{"compound": "rhombohedral ZnInGaO4", "space_group": "R3m", "system": "Ce(In), ordered approximant, 1e20 defects/cc, each with charge +1, excl. free-carrier scattering, directional avg.", "method": "PBEsol (partly with r2SCAN force constants) + T-matrix and Boltzmann transport", "remark": "the same calculation in r2SCAN missed its lab check on dopants that give free carriers; the defect's scattering is probably a little low; the real, disordered material conducts heat much less well", "lattice thermal conductivity κ_L at 300 K including only the force-constant perturbation of the defect [W/m·K]": 21.6}
{"compound": "wurtzite GaN", "space_group": "P63mc", "system": "Ca on Ga's site next to a vacancy of N, charge +1, spin 1/2, about Cs symmetry, nucleus: Ga with 4 N at 1.92 to 1.99 Å, 5.31 Å from the atom with the most spin, mean of 2 alike", "method": "HSE06 hybrid DFT", "⁶⁹Ga nuclear quadrupole coupling eQV_zz/h [MHz]": 17.7, "quadrupolar asymmetry parameter η_Q": 0.55, "∫(ρ↑ − ρ↓) dV over the atom's Voronoi cell [electrons]": 0.004, "s-projected spin magnetization within the atom's PAW sphere [electrons]": 0.001, "integrated p spin density inside the atomic PAW sphere [electrons]": 0.002, "atomic d spin population ρ_d (PAW sphere) [electrons]": 0.001}
{"compound": "corundum (Al2O3)", "system": "Se(O), defect charge +4, off-center Se resembling an interstitial next to a vacancy, scattering by free carriers excluded, 1e20 defects per cm³, mean over crystal directions", "method": "r2SCAN + T-matrix and Boltzmann transport", "remark": "this method missed its lab check on dopants that give free carriers", "phonon thermal conductivity at 300 K with the defect's mass mismatch but unchanged force constants [W/m·K]": 32.5}
{"compound": "Pca2₁ Hf0.5Zr0.5O2 with Ge on 6.25% and Ti on 6.25% of the cation sites", "system": "σ = 0, one Hf14Zr14Ge2Ti2O64 SQS supercell, coherent polarization reversal with polar/spacer layer exchange", "method": "DFT (PBEsol)", "remark": "not checked against measurements; another path to the same state is lower", "energy barrier for polarization reversal [meV per formula unit]": 39.2}